Simulation summary

Calculations on the point defect P_O in LiNbO3-type LiTaO3 with HSE yield a closest phosphorus–oxygen distance, charge state +7 of 1.71 angstrom.

With r²SCAN, we obtain for the point defect P_O in B4 ZnO a closest phosphorus–oxygen distance, charge state +3 of 1.58 angstrom and a P dopant offset from the lattice site at q = +3 of 2.29 angstrom.

Calculations on the point defect P_O in MgAl2O4 spinel (Fd-3m) with HSE yield a closest phosphorus–oxygen distance, charge state +3 of 1.72 angstrom, a P dopant offset from the lattice site at q = +3 of 1.15 angstrom, a closest phosphorus–magnesium distance, charge state +1 of 2.35 angstrom, a P dopant offset from the lattice site at q = +1 of 0.60 angstrom, a closest phosphorus–aluminum distance, charge state 0 of 2.27 angstrom and a P dopant offset from the lattice site at q = 0 of 0.47 angstrom.